Computed values

1. Mo in Im-3m, adsorbed atomic S on the (110) surface, unreconstructed, with the step along [1-11], on the vicinal (5 4 -1) surface with terraces 11.5 Å wide, one S per 8.1 Å of step, with S in the terrace's middle, bonded to 4 Mo of the terrace: PBEsol height above the unrelaxed terrace 1.62 Å, shortest S-Mo distance 2.36 Å
2. Cu in Fm-3m, adsorbed atomic Br on the (111) surface, unreconstructed, with the B step (close-packed, with a triangular microfacet), on the vicinal (332) surface with terraces 11.7 Å wide, one Br per 7.6 Å of step, with Br in the terrace's middle, bonded to 2 Cu of the terrace: PBEsol height above the unrelaxed terrace 2.01 Å, shortest Br-Cu distance 2.42 Å
3. Al in No. 225, Cu impurity on the (111) surface, stepped (332) slab, no reconstruction, step type: B (close-packed, triangular microfacet), terrace width: 13.1 Å, coverage: 1 Cu per 8.5 Å of step, adatom site: terrace hcp: PBEsol height above the unrelaxed terrace 1.61 Å, shortest Cu-Al distance 2.37 Å